First-principles data

1. trigonal Ni$_2$Al$_3$ [P-3m1], Hf diffusing by the vacancy mechanism, from substitutional Hf on the Ni sublattice plus an Ni vacancy, the most stable pair having Hf on an Al site: r2SCAN meta-GGA (remark: not checked against measurements; an upper bound; activation energies built on it missed their lab check) migration barrier within the (001) plane 2.55 eV, upper limit on the migration energy for diffusion in all three dimensions 2.70 eV, highest saddle-point energy for solute jumps, relative to the most stable solute–vacancy pair 1.76 eV